Calculations on the Cu(Hg) defect in mercury(II) cyanamide (HgCN₂) (space group P2₁/c) (site fraction 1/8) with r2SCAN0 yield a theoretical energy gap between occupied and unoccupied states of 3.354 eV, a total spin magnetic moment of the cell of 1 μB and a maximum atom-resolved spin moment of 0.737 μB. With WC, we obtain for tetragonal palladium(II) oxide a theoretical energy gap between occupied and unoccupied states of 0.000 eV. With DFT-PBEsol, we obtain for BaSb (space group P-62m) a theoretical energy gap between occupied and unoccupied states of 0.168 eV. With BEEF-vdW, we obtain for the Ga(In) defect (site 6 of 8) in ordered InAs₀.₅Sb₀.₅ (space group Cm) (site fraction 1/24) a theoretical energy gap between occupied and unoccupied states of 0.000 eV. With DD-r2SCANH, we obtain for the Na(Zn) defect in zincite (zinc oxide) (site fraction 1/18) a theoretical energy gap between occupied and unoccupied states of 0.000 eV. Calculations on the O(S) defect in Cd3 S1 Se1 Te1 (space group P6₃mc) (site fraction 1/6) with B3PW91 yield a theoretical energy gap between occupied and unoccupied states of 0.902 eV. Calculations on the V(Sb) (q = 0) defect (site 3 of 4) in Al3 In3 P2 Sb4 (space group P1) (24 atoms per supercell) with hybrid DFT (HSE06) yield a theoretical energy gap between occupied and unoccupied states of 0.000 eV. Calculations on the In(Si) defect in Pd1 Si1 Ti1 (space group Pnma) (site fraction 1/8) with r2SCAN+D3(BJ) yield a theoretical energy gap between occupied and unoccupied states of 0.000 eV. With HSE03, we obtain for the Au(Ti) defect in anatase (titanium dioxide) (site fraction 1/10) a theoretical energy gap between occupied and unoccupied states of 1.463 eV, a total spin magnetic moment of the cell of 1 μB and a maximum atom-resolved spin moment of 0.417 μB. With N12, we obtain for the Te(Cl) defect in C1 Cl1 La2 N3 (space group Cmmm) (site fraction 1/4) a theoretical energy gap between occupied and unoccupied states of 0.000 eV. Calculations on the Hᵢ (q = 0) defect in Mn1 O6 V2 Zr1 (space group R3) (40 atoms per supercell) with HISS yield a theoretical energy gap between occupied and unoccupied states of 1.656 eV, a total spin magnetic moment of the cell of 3 μB and a maximum atom-resolved spin moment of 4.369 μB. Calculations on the Si(Sb) defect (site 4 of 5) in Ga6 P1 Sb5 (space group P3m1) (site fraction 1/15) with hybrid DFT (HSE06) yield a theoretical energy gap between occupied and unoccupied states of 0.000 eV. With PBEsol0, we obtain for the Co(Si) defect (site 3 of 4) in ordered Ge₀.₁₂₅Si₀.₈₇₅ (space group P-4m2) (site fraction 1/28) a theoretical energy gap between occupied and unoccupied states of 0.000 eV, a total spin magnetic moment of the cell of 1 μB and a maximum atom-resolved spin moment of 1.404 μB. Calculations on the V(Ga) (q = 0) defect (site 2 of 5) in Al1 As1 Ga5 Sb5 (space group P3m1) (36 atoms per supercell) with DFT-PBEsol (remark: doubtful: the moment doesn't fit the electron count, so bands are partly filled on this k-mesh) yield a theoretical energy gap between occupied and unoccupied states of 0.000 eV. With HISS, we obtain for Au substituting for Bi (site 2 of 2) in rhombohedral BaBiO3 (space group R-3) (1 in 6) a theoretical energy gap between occupied and unoccupied states of 1.456 eV. Calculations on the Ta(Ti) defect in Mo1 S1 Te3 Ti1 (space group P3m1) (site fraction 1/4) with hybrid DFT (HSE06) yield a theoretical energy gap between occupied and unoccupied states of 0.000 eV.